First-principles data

Crystal  Case  Functional  Remark  Stable defect charge at E_F − E_V = 0, with E_V that of a-InGaZn₄O₇ [e]  Equilibrium defect charge in the n-type limit, E_F = E_C of amorphous InGaZn₄O₇ [e]
an O vacancy with added 2 H near the interface of amorphous Al2O3 on amorphous InGaZn4O7  1.9 Å into the amorphous Al2O3 from interface 1  TASK  one site in one model; shallow levels aren't counted; the passivant doesn't stay bonded at the defect; its depth differs with its charge  4  2